Calculated properties

* Hf2Zr2S4Te3Se, sheet: DFT-PBE mixing energy relative to isostructural HfZrS2Se2 and HfZrS2Te2 sheets -0.358 meV atom⁻¹